[r²SCAN] Y6CAs2 (P21/c, No. 14): heat of formation = -0.9 eV per atom
[r2SCAN+U] V3Rb2F8 (C2/m, No. 12): heat of formation = -3.0 eV per atom
[r2SCAN+rVV10] AlTlPo2 (I4/mcm, No. 140): heat of formation = -0.3 eV per atom
[r²SCAN] Ga5Co10FeMn4 (R-3m, No. 166): heat of formation = -0.2 eV per atom
[r²SCAN] Zr2CoZn3 (R-3m): heat of formation = -0.3 eV per atom
[r2SCAN+rVV10] MnRbSbTe3 (P21/m, No. 11): heat of formation = -0.6 eV per atom
[r2SCAN+rVV10] SnLa3Na3S8 (R-3m, No. 166): heat of formation = -1.8 eV per atom
[r²SCAN] Sr2H2S (P-3m1, No. 164): heat of formation = -1.4 eV per atom
[r²SCAN] Pt4Pd3Cr (I4/mmm, No. 139): heat of formation = -0.2 eV per atom
[r²SCAN] Cu2Sr (I41/amd, No. 141): heat of formation = 0.0 eV per atom
[r2SCAN+rVV10] RbLiAc2S4 (Cmcm): heat of formation = -2.2 eV per atom
[r²SCAN] Ti4CoGa3 (P4/mmm): heat of formation = -0.5 eV per atom
[r²SCAN] ScTiCo2 (Fm-3m): heat of formation = -0.3 eV per atom
[r2SCAN+rVV10] NaTlMgI4 (P21/m): heat of formation = -1.1 eV per atom
[r2SCAN+rVV10] AcYTl2S4 (P2/m, No. 10): heat of formation = -1.7 eV per atom
[r2SCAN+rVV10] C15H13ClN4O4 (P-1, No. 2): heat of formation = 0.0 eV per atom